{"formula": "In6Ga2P6AsSb", "sg": "Cm", "xc": "PBE", "In₈P₆AsSb–Ga₈P₆AsSb mixing energy (Cm endmembers as reference) [meV atom⁻¹]": 6.383}
{"formula": "monoclinic In₂Ga₆P₆AsSb", "sg": "Cm", "xc": "AM05", "In₈P₆AsSb–Ga₈P₆AsSb mixing energy (Cm endmembers as reference) [meV atom⁻¹]": 20.75}